First-principles data

free-standing (110) slab of monoclinic (P21/c) Hf0.5Zr0.5O2 with 8 cation layers, plane-by-plane Hf/Zr alternation, 1 × (3 O exchanged for 2 N) per surface, cell area 38 Å² / one-shot HSE06 on r²SCAN+rVV10 orbitals and geometries (remark: not checked against measurements; the k-mesh can miss a band edge) / ionisation energy (face with the higher vacuum level) 5.68 eV / ionisation energy (face with the lower vacuum level) 5.37 eV / electron affinity (face with the higher vacuum level) 1.72 eV / electron affinity (face with the lower vacuum level) 1.41 eV / computed band gap (counting any surface states) 3.96 eV